First-principles data

Task: estimate the r²SCAN+rVV10 result for the band of the symmetric Si-C stretch of CH3 bonded to Si (mixed with the symmetric Si-O stretch of O bonded to two Si; one mode per cell) at the reacting site after the step O-H* + SiMe3(NMe2) → O-SiMe3* + HNMe2 on α-quartz SiO2(10-10) with 7.6 vicinal silanols per nm² (1.3 nm² cell) (remark: not checked against measurements; the product may have lower forms; less sure, as it couples to atoms that were held).
Answer: IR intensity per cell from the dynamic dipole normal to the surface 3.6 km/mol

Task: estimate the B3LYP-D4/C-PCM result for the second transition state (TS2) in the mechanism by which HCl cleaves the Ga–As bond of Ga(OH)<sub>2</sub>(H<sub>2</sub>O)-AsH<sub>2</sub> (a cluster representing GaAs) in water (3 further explicit waters, etchant at 1 mol/L, its parts already together, a path on which the metal first binds the new group; at this point: H transfer).
Answer: length of the Ga–As bond to the leaving group 2.439 Å and abs(ν<sub>imag</sub>) 998 cm-1

Task: estimate the HSE06 + one-dimensional multiphonon theory result for an Au substitutional on Ti in rutile (titanium(IV) oxide) (m = 1 μB (q = 0) and 0 μB (q = -1), metastable geometry for q = 0 and -1) (remark: one charge is never the lowest (negative U); depends on the cell's size; the host also self-traps holes; a lower state was found; other routes probably dominate; depends on where the coupling is taken; such values missed their lab check badly, and real capture can be far faster).
Answer: hole trapping cross-section at 300 K, direct multiphonon mechanism, trap charge -1 before capture 3e-21 cm², hole trapping cross-section at 150 K, direct multiphonon mechanism, trap charge -1 before capture 2.7e-21 cm², hole trapping cross-section at 450 K, direct multiphonon mechanism, trap charge -1 before capture 4.1e-21 cm², direct multiphonon hole capture coefficient at 300 K for the defect in charge state -1 2.1e-14 cm³/s and thermal activation energy of σ<sub>p</sub> near 300 K, hole capture by the defect in charge state -1 0.02 eV

Task: estimate the DFT-HSE06 result for Sn on Ga's site with added H near the interface of amorphous Al2O3 on β-Ga2O3(-201) (0.5 Å inside β-phase Ga<sub>2</sub>O<sub>3</sub> from interface #1) (remark: one site in one model; not checked against measurements).
Answer: binding energy (positive if bound) relative to interstitial H 4.3 Å into the β-Ga2O3 (Fermi level at the VBM of β-Ga2O3) 0.10 eV and binding energy (positive if bound) relative to interstitial H 4.3 Å into the β-Ga2O3 (Fermi level at mid-gap of β-Ga2O3) 0.10 eV